[r2SCAN+rVV10] polar o-HfO2 with 12.5% of the cations replaced by Gd and 3.12% of the O sites left vacant as compensation, (111)-oriented film at 0% biaxial strain, single Hf28Gd4O62 special quasirandom structure (remark: not checked against measurements): a lattice parameter = 5.250 angstrom, unit-cell dimension along the b axis = 5.074 angstrom, lattice constant c = 5.125 angstrom